First-principles data

Q: What does PBEsol give for a Se_S center (site 1 of 6) in monoclinic In2 Na2 S6 Si1 (space group Cc, monoclinic) (on 1 of 24 sublattice sites)?
A: The calculated widest band gap in the vicinity of the Fermi level is 2.312 eV and the calculated energy of the lowest unoccupied state relative to the highest occupied state is 2.312 eV.
When undoped In2 Na2 S6 Si1 (monoclinic, Cc) is measured, the band gap is 3.27 eV.